DFT results

* monoclinic KCrUO6(NO3) [P2_1/c, no. 14]: r2SCAN nearest-neighbour bond length d(N–O) 1.21 angstrom, nearest-neighbour bond length d(Cr–O) 1.58 angstrom, nearest-neighbour bond length d(U–O) 1.78 angstrom, nearest-neighbour bond length d(K–O) 2.72 angstrom